Computed values

[MACE-MPA-0 (machine-learned potential)] antifluorite Mg2Ge (space group Fm-3m): average volume per atom = 22 Å³/atom
[LDA+U] OsO4 (osmium tetroxide) (space group I-42m, #121): computed minimum vertical band gap = 3.115 eV